DFT results

We ran r²SCAN+SOC on the La-Cu-Zn-Ga compound LaCuZnGa2 (#119) and found that its calculated energy band gap is 0.00 eV.
We ran HSE06 on the (110) surface of Cs2Zn2STe2 (C2/m) (4.1 Å film) and found that its calculated energy band gap is 3.34 eV.
When CFeNa3O7Si (#11) is calculated with PBEsol (remark: not the ground state), the calculated energy band gap is 0.78 eV.
We ran HISS on the (11-20) surface of AlSnS2 (aluminum tin sulfide) (#166) (8.6 Å film) and found that its calculated energy band gap is 0.00 eV.